When orthorhombic Al₃As₂P (Imm2) (-2% [010] uniaxial strain) is calculated with LDA, the electron effective mass is 0.34 electron masses. When AlB3N2As2 (Pmm2) is calculated with rev-vdW-DF2, the electron effective mass is 0.47 electron masses. We ran SCAN on rhombohedral GaO₄TlZn (R3m) and found that its electron effective mass is 0.16 electron masses. When orthorhombic Br₂HNaZn (Pmmm) is calculated with PBEsol, the electron effective mass is 0.69 electron masses. When Ga8Se7S (P3m1) (at 0.5 GPa) is calculated with PBE+D3(BJ), the electron effective mass is 0.12 electron masses. When orthorhombic Br₂HKMg (Pmmm) is calculated with LDA, the electron effective mass is 0.79 electron masses. When monoclinic O₆Si₂Sn (C2) (-2% [001] uniaxial strain) is calculated with PBEsol, the electron effective mass is 0.56 electron masses. When tetragonal Ba₂HfO₆Pb (P4/mmm) is calculated with TPSS, the electron effective mass is 0.20 electron masses. When rhombohedral BrKO₃ (R3m) (biaxially strained by -3% in the (0001) plane, cell otherwise fixed) is calculated with PBEsol+D3 (remark: doubtful: it relaxed to a cell whose proportions differ from the given one's by over 8%), the electron effective mass is 0.47 electron masses. We ran PBE on trigonal AlGa₂P₃ (P3m1) (keeping the Ga₂AlAs₃ lattice) and found that its electron effective mass is 0.09 electron masses. When rhombohedral LiNaNb₂O₆ (R3) (+3.6% (0001) biaxial strain) is calculated with rev-vdW-DF2 (remark: doubtful: the k-points may have missed a band edge, or a crossing of bands), the electron effective mass is 1.14 electron masses. When MgZnAl4O8 (F-43m) is calculated with PBEsol, the electron effective mass is 0.36 electron masses. We ran PBEsol on monoclinic GeN₄Sn₂ (P2₁/m) and found that its electron effective mass is 0.13 electron masses. We ran revTPSS on SrMgOS (R3m) and found that its electron effective mass is 0.31 electron masses. We ran LDA on MgS (P63mc) (+2% biaxial strain in the (0001) plane) and found that its electron effective mass is 0.25 electron masses. We ran r²SCAN on monoclinic AlCu₂GaO₄ (P2/m) (external pressure of 10 GPa) and found that its electron effective mass is 0.59 electron masses. When monoclinic GeN₈Si₅ (Pm) (-1.6% (100) biaxial strain) is calculated with GFN1-xTB (tight binding), the electron effective mass is 0.90 electron masses. When In2GaAlO6 (Cm) (-2.4% biaxial strain in the (100) plane) is calculated with PBEsol, the electron effective mass is 0.24 electron masses. When a two-dimensional (2D) nanosheet of AgI₂In (uniaxial strain of +1.6% parallel to the shortest primitive vector) is calculated with PBE (remark: doubtful: the k-points may have missed a band edge, or a crossing of bands), the electron effective mass is 0.60 electron masses. We ran PBE on orthorhombic AlGaInP₃ (Imm2) and found that its electron effective mass is 0.12 electron masses. We ran PBE on GaAlN2 (P3m1) (-3% biaxial strain in the (0001) plane, other dimensions held) and found that its electron effective mass is 0.26 electron masses. When tetragonal yttrium orthotantalate (I4̄m2) is calculated with vdW-DF2 (remark: doubtful), the electron effective mass is 0.51 electron masses. Experiment gives unstrained C (diamond, Fd-3m) an electron mass of 0.386 m_e (single crystal, conductivity, time-resolved cyclotron resonance). We ran GFN1-xTB (tight binding) on diamond (carbon) (-0.5% (001) biaxial strain) and found that its electron effective mass is 0.37 electron masses. When orthorhombic ditantalum pentoxide (Cmmm) (+1.6% uniaxial deformation along [100], cell otherwise fixed) is calculated with GLLB-SC (remark: doubtful), the electron effective mass is 0.54 electron masses.